Calculated properties

formula; symmetry; functional; remark; energy relative to the composition-weighted average of CdNi2O4 and ZnNi2O4 in their I41/amd forms [meV per atom]
ZnCdNi4O8; I-4m2; CHGNet 0.3.0 (machine-learned potential); doubtful: the cell and its end members may not have kept one structure; 3.935